Calculated properties

RPA on r2SCAN's orbitals gives copper interstitial in amorphous La<sub>2</sub>O<sub>3</sub> (charge state +1, averaged over cells) (remark: not checked against measurements; a learned potential made the glass; a lower path may be missing; from 1 of 3 cells) a barrier change versus r2SCAN for 10 Å migration from the most stable site of 0.11 eV.
RPA on r2SCAN's orbitals predicts that aluminum interstitial in amorphous HfSiO<sub>4</sub> (charge state +3, averaged over cells) (remark: not checked against measurements; a learned potential made the glass; from 1 of 3 cells) has a barrier change versus r2SCAN for 10 Å migration from the most stable site of 0.21 eV.
RPA on r2SCAN's orbitals gives an additional Na atom in organosilicate glass (SiCOH) containing one CH3 group for every three Si (charge state +1, averaged over cells) (remark: not checked against measurements; the glass is a bond-switching model; from 1 of 3 cells) a barrier change versus r2SCAN for 10 Å migration from the most stable site of 0.02 eV.
RPA on r2SCAN's orbitals gives potassium interstitial in amorphous Na<sub>2</sub>Si<sub>2</sub>O<sub>5</sub> (charge state +1, averaged over cells) (remark: not checked against measurements; a learned potential made the glass; from 1 of 2 cells) a barrier change versus r2SCAN for 10 Å migration from the most stable site of 0.01 eV.